Calculated properties

LDA run on tetragonal Cd2TeS (space group No. 115) finished: E_mix (ref. CdS and CdTe, both F-43m) = 38.29 meV atom⁻¹
MACE-MPA-0+D3(BJ) (machine-learned potential) run on cubic Cd4Te3S (space group No. 215) finished: E_mix (ref. CdS and CdTe, both F-43m) = 17.60 meV atom⁻¹